Simulation summary

With MACE-MPA-0 (machine-learned potential), we obtain for the (101̄1) facet of RuIr₃ (P6₃/mmc, #194) (film thickness 9.6 Å) a specific surface energy of 2.78 J/m2.